Computed values

compound & space group & case & theory & remark & result \\
\hline
cyclo-C(CHCH)CHCHCHCHCH adsorbed on Ru(0001) & - & - & RPBE//rev-vdW-DF2 & the same calculation in rev-vdW-DF2 missed its lab check & formation energy with CH4(g) and H2(g) as reference states 8.80 eV \\
amorphous mixed oxide of indium, gallium and zinc in the atomic proportions 4:1:1 & - & O atom (bonded to 2 In and 1 Ga; 2.70 Å from the defect) at interstitial H (charge -1; as H on metal; nearest metals In at 1.8 Å, In at 2.0 Å, In at 2.4 Å, In at 3.2 Å and In at 3.6 Å) & r2SCAN & not checked against measurements; a learned potential made the glass; the structure isn't a minimum in HSE06; usually not the lowest form at this charge; includes a lasting rearrangement of the glass; without the cell's charged background, about 0.2 eV higher per unit of positive charge; with the core hole its sign may differ & initial-state ΔBE(O 1s) vs. the O mean in the defect-free film 0.08 eV; defect-induced initial-state shift in the O 1s binding energy of the same atom -0.07 eV \\
Mo(110) (clean surface) & - & reaction phenol → OPh* + H* (by O-H scission), 1.12 nm² cell & r2SCAN+rVV10 & - & q_Bader of the reacting O atom at the transition state -1.12 e; q_Bader of the reacting H atom at the transition state 0.15 e \\
monoclinic HfO2 (P21/c) & - & clamped to the polar phase's (101) plane at -1% biaxial strain, in its own lowest orientation & LDA & not checked against measurements; the monoclinic phase is strongly distorted & pseudocubic lattice parameter, shortest axis 4.928 Å; intermediate pseudocubic lattice constant 5.121 Å; maximum pseudocubic lattice parameter 5.421 Å \\
amorphous WO3 with 4.1 OH per nm² (a model of tungsten's native oxide) & - & reaction O-H* + Ru(EtCp)2 → O-Ru(EtCp)* + EtCpH (Ru(EtCp)2 = bis(ethylcyclopentadienyl)ruthenium) at a full inhibitor layer of trimethoxy(propyl)silane (bound by Si(nPr)(OMe)3 + H* → SiC5H13O2* + CH4O; 2.0 per nm²), less one molecule per cell,, 1.46 nm² cell, gas at 10 Pa & transition-state theory on HSE06-D3(BJ)//r2SCAN+rVV10 & not checked against measurements; from a constrained structure, not a true saddle; one patch of a glass that a learned potential made; with estimated vibrations & Arrhenius activation energy of the reaction from the adsorbed state at 250 °C 1.16 eV; log10 k_fwd (k_fwd in s⁻¹, adsorbed reactant) at 250 °C 2.0; log10 of the probability of reaction per gas-surface collision at 250 °C -8.0 \\
Ge & Fd-3m & Cu on Ge's site at the 90° Shockley partial, Burgers vector 1/6⟨112⟩, line along ⟨110⟩, glide plane (111), core structure: glide set, with the double-period reconstruction, one defect per 16.1 Å of line & r2SCAN & not checked against measurements & Fermi level above the bulk VBM at which the defect in the bulk changes between charge states 0 and -1 0.06 eV; Fermi level above the bulk VBM at which the defect in the bulk changes between charge states -1 and -2 0.25 eV \\
W(110) (clean surface) & - & reaction [C2H3O2]* + Hf(MeCp)2Me(OMe) → Me* + [C2H3O2]Hf(MeCp)2(OMe)* (Hf(MeCp)2Me(OMe) = methoxo(methyl)bis(methylcyclopentadienyl)hafnium) at a full inhibitor layer of acetic acid (bound by AcOH → C2H3O2* + ½ H2; 7.4 per nm²), 1.48 nm² cell & r2SCAN+rVV10 & not checked against measurements; from a constrained structure, not a true saddle & saddle-point energy relative to the isolated reactants 6.67 eV; ΔE‡ (from the adsorbed state) 7.32 eV \\
aqueous H2O2 oxidation of the Ge-Si bond in a Ge(OSiH3)2(SiH3)-SiH3 cluster representing SiGe with a native oxide layer & - & 3 further explicit waters, etchant at 1 mol/L, multistep oxidation & PBE0-D3(BJ)/SMD//B3LYP-D4 & this method missed its lab check; ωB97M-V's barriers for Ge and SiGe are far above those from measured etch rates & Δ‡G at 25 °C (greatest increase from the reactants or any preceding local minimum) 90.2 kJ mol⁻¹; log10 of the Eyring rate constant per bond (s⁻¹) at 25 °C and 1 M etchant -3.0 \\
am-InGaZnO4 & - & Ga atom (bonded to 4 O; 3.05 Å from the defect) at interstitial H (charge -1; as H on metal; nearest metals In at 1.8 Å, In at 2.0 Å, Ga at 3.0 Å, Ga at 3.0 Å and In at 3.1 Å) & LAK on r2SCAN geometries & such values missed their lab check; a learned potential made the glass; usually not the lowest form at this charge; includes a lasting rearrangement of the glass & ⁷¹Ga NMR quadrupolar coupling parameter C_Q 20.0 MHz \\
rutile TiO2 with 2 Ti replaced by Al and 1 oxygen vacancy in a supercell of 16 formula units & - & lowest arrangement found, (101) film at +1% biaxial strain, space group P1, the ideal rutile cell's axes, single domain at 0 K and fixed strain & PBEsol & the same calculation in r2SCAN+rVV10 missed its lab check; the rutile cell can't hold a distortion that may lower it; for one orientation of the dopants; seems to include a switch that may be irreversible; the cell is polar, so this may be a frozen ferroelectric's response; r2SCAN+rVV10 missed a lab check of how strain shifts anatase's soft mode; undoped rutile TiO2 comes out much too soft & out-of-plane polarization change ΔP⊥ under a field of 1 MV/cm applied in the softer sense 33.58 μC cm⁻²; energy-storage density W at 1 MV/cm normal to the film in the softer sense 4.40 J/cm³ \\
gaseous ScCl2Br & - & name: bromodichloroscandium & binary-encounter-Bethe (BEB) theory on Hartree-Fock orbitals with an ωB97M-V threshold & not checked against measurements; Hartree-Fock's electronic state may differ from DFT's & total electron ionization cross section at 100 eV 12.4 Å²; total electron ionization cross section at 200 eV 9.56 Å²; total electron ionization cross section at 500 eV 5.49 Å²; total electron ionization cross section at 1000 eV 3.30 Å² \\
anatase TiO2 & - & N substitutional on O, in the growth that favours it most, with chemical potentials relative to the elements of -1.03 eV for N and -3.57 eV for O & r2SCAN with HSE06 band edges & not checked against measurements & formation energy with the Fermi level at midgap 1.95 eV \\
Ru2/Pt(111) & - & lowest heaped or upright form & r2SCAN+rVV10 & - & smallest Ru-Ru separation within the cluster 2.12 Å; shortest bond length to surface Pt 2.44 Å; overall charge state of the cluster from Bader charge analysis 0.54 e; net Hirshfeld spin moment of the cluster 2.8 μB; E_adh (vs. isolated cluster at its as-adsorbed geometry, positive if bound) 4.58 eV \\
scandium–yttrium neutral-atom pair in isolation & - & lowest electronic state found, head-on collision, by centre-of-mass energy & scalar-relativistic MP2 & not checked against measurements & distance of closest approach r0 at E = 1 eV 1.961 Å; distance of closest approach r0 at E = 3 eV 1.821 Å; distance of closest approach r0 at E = 10 eV 1.603 Å; distance of closest approach r0 at E = 30 eV 1.350 Å; distance of closest approach r0 at E = 100 eV 1.062 Å; distance of closest approach r0 at E = 300 eV 0.814 Å \\
gaseous MoOCl(OEt) & - & name: chloro(ethoxo)oxomolybdenum & ωB97M-V without VV10//ωB97X-D3(BJ) & - & total dipole moment 3.96 D \\
MgO & Fm-3m & As on Mg's site, charge +3, no free-carrier scattering, 1e20 defects/cm³ & HSE06 (partly with r2SCAN force constants) + T-matrix and Boltzmann transport & the same calculation in r2SCAN missed its lab check on dopants that give free carriers; the defect's scattering is probably a little low & relative decrease in lattice thermal conductivity κL at 300 K 26 %; thermal resistivity increment ΔW (300 K) 6.4 m K/kW \\
Mg and Zr co-doped wurtzite AlN (8.33% and 8.33% of cation sites, respectively) & - & (0001) film at -3% biaxial strain, one quasi-random Al40Mg4Zr4N48 cell, single domain & r2SCAN & not checked against measurements & stiffness matrix element C11 397 GPa; stiffness matrix element C12 177 GPa; stiffness matrix element C13 120 GPa; stiffness matrix element C33 384 GPa; stiffness matrix element C44 90 GPa \\
Pt single atom on suspended monolayer h-BN containing a four-atom vacancy cluster (B + 3 nearest neighbours) & - & - & r2SCAN+rVV10 & this method missed its lab check & binding energy at the most stable site, relative to the free atom (positive = bound) 6.31 eV; E_f at the lowest-energy site (μ_Pt = bulk Pt) -0.20 eV; energy of the most strongly bound site measured from the adatom state on the pristine sheet -4.61 eV \\
Cu & Fm-3m & Al-Ti pair (Al on Cu's site and Ti on Cu's site), 108-site supercell, 4.41 Å apart, on lattice sites 4.37 Å apart, sharing 2 host neighbours & RPBE on rescaled r2SCAN geometries & the same calculation in r2SCAN missed its lab check on indium's pairs in Cu and Ag & binding energy (positive for attraction) 0.018 eV \\
amorphous mixed oxide of indium, gallium and zinc in the atomic proportions 2:1:2 & - & Zn atom (bonded to 4 O; 3.76 Å from the defect) at an O vacancy (charge 0; the missing O was bonded to 2 In and 2 Zn; nearest metals Zn at 1.6 Å, Zn at 1.7 Å, In at 1.9 Å, In at 2.6 Å and Ga at 3.4 Å) & r2SCAN & not checked against measurements; a learned potential made the glass; with the core hole its sign may differ & initial-state ΔBE(Zn 1s) vs. the Zn mean in the defect-free film -0.27 eV; defect-induced initial-state shift in the Zn 1s binding energy of the same atom -0.11 eV \\
free-standing (01-11) film of 6 cation layers cut from hexagonal (P-3m1) La2O3 & - & indexed on a 3.9 × 3.9 × 6.1 Å cell, 2×1 cell, with 5 HF taken up on each face per 55 Å² cell & PBEsol on r2SCAN+rVV10 geometries & not checked against measurements & E_surf (mean of both faces, relative to the crystal and free HF at 0 K) -1.80 J/m2; energy relative to the bulk hexagonal (P-3m1) phase and free HF at 0 K -511.3 meV per cation; average adsorption energy E_ads per HF molecule, referenced to the clean slab (negative if favourable) -1.719 eV \\
lithium–argon neutral-atom pair in isolation & - & lowest electronic state found, positive if the Ar end is positive & scalar-relativistic r2SCAN & - & μ(R = 0.05 Å) 1.26 D; μ(R = 0.07 Å) 1.89 D; μ(R = 0.1 Å) 2.20 D; μ(R = 0.125 Å) 2.18 D; μ(R = 0.15 Å) 2.38 D; μ(R = 0.2 Å) 2.59 D \\
layered hexagonal (held flat) AlN with Li on 4.17% of the cation sites and V on 4.17% of the cation sites & - & stress-free, one quasi-random Al44Li2V2N48 cell & PBEsol & not checked against measurements & a lattice parameter 3.303 Å; c-axis lattice parameter 4.154 Å \\
an isolated pair of neutral Ru and Ir atoms & - & lowest electronic state found, spin-unrestricted & scalar-relativistic r2SCAN & - & net number of unpaired electrons at 0.4 Å 3; net number of unpaired electrons at 0.45 Å 3; net number of unpaired electrons at 0.5 Å 3; net number of unpaired electrons at 0.6 Å 5; net number of unpaired electrons at 0.7 Å 5; net number of unpaired electrons at 0.8 Å 5 \\
gas-phase dissociative electron attachment e⁻ + nBuNH2 → CH3CH2CH2CHNH2 + H⁻ & - & parent molecule: butylamine & PBE0-D3(BJ)//ωB97X-D3(BJ) & not checked against measurements & reaction threshold energy from thermochemistry at 0 K 3.13 eV \\
3-atom Mo cluster on TiN(111) capped by 1 ML NH occupying the N sites of the following layer & - & lowest form found, unreacted with the surface & r2SCAN+rVV10 & this method missed its lab check; rests on an intact structure that is metastable against reacting with the surface; an idealized termination & binding energy per atom relative to isolated adatoms (positive = bound) 0.55 eV; E_detach (one atom to an isolated adatom) 1.31 eV; excess energy per atom relative to the bulk metal 2.86 eV; Eb/n relative to isolated gas-phase atoms (positive = bound) 3.13 eV \\
GaCl3 adsorbed on Si(100)-(2×1), with one H on each dimer atom & - & coverage 0.85 per nm², intact & RPBE-D3//r2SCAN+rVV10 & not checked against measurements; counts from the monomer, though the vapour can be largely dimers; at best metastable, as a reacted form is lower in r2SCAN+rVV10 & electronic adsorption energy ΔE_ads, exothermic negative -0.56 eV \\
loss of Cl⁻ from IrFCl2 on gas-phase electron attachment to leave neutral IrFCl & - & - & B2GP-PLYP-D3(BJ)//ωB97X-D3(BJ) & not checked against measurements & reaction threshold energy from thermochemistry at 0 K -1.01 eV \\
amorphous SiO2 surface model (OH coverage = 4.1 nm⁻²) & - & band of the Si-O stretch of OH bonded to Si (mixed with the motion of the slab's own bonds; bend of OH bonded to Si; the higher in wavenumber of 2 such; 3 modes per cell) at the reacting site after the step O-H* + O-MoCl4* → (O)2MoCl3* + HCl (earlier: MoCl5 binds at O-H and loses Cl as HCl), 1.5 nm² cell & PBEsol & such values missed their lab check in r2SCAN+rVV10; one small patch, and a learned potential made the glass; the product may have lower forms & intensity-weighted mean harmonic frequency 965 1/cm \\
amorphous In-Ga-Zn oxide (In:Ga:Zn = 3:1:1) & - & In atom (bonded to 6 O; 2.90 Å from the defect) at interstitial H (charge +1; as a hydroxyl; nearest metals Ga at 2.5 Å, Zn at 2.6 Å, In at 2.7 Å, In at 2.9 Å and In at 3.1 Å) & HSE06 on r2SCAN geometries & such values missed their lab check, which had only other elements; a learned potential made the glass & ¹¹⁵In nuclear quadrupole coupling constant (C_Q) -241 MHz \\
amorphous GaF3 (a-GaF3) & - & reaction Ga* + 3 F* + 2 HCl(g) → Ga vacancy + GaFCl2(g) + 2 HF(g) at a top Ga atom (originally bonded to 5 F), 1.39 nm² cell & r2SCAN+rVV10 & this method missed its lab check on which materials etch; one site of one small amorphous model & ΔE_overall per atom removed 2.31 eV \\
yttrium–cesium neutral-atom pair in isolation & - & lowest electronic state found, classical scattering by the repulsive part of the potential, Y striking Cs at rest, by laboratory energy & scalar-relativistic r2SCAN & not checked against measurements & −(1/N)(dE/dx)_n at E = 167 eV 487 eV Å²; −(1/N)(dE/dx)_n at E = 501 eV 880 eV Å²; −(1/N)(dE/dx)_n at E = 1669 eV 1540 eV Å²; −(1/N)(dE/dx)_n at E = 5007 eV 2460 eV Å² \\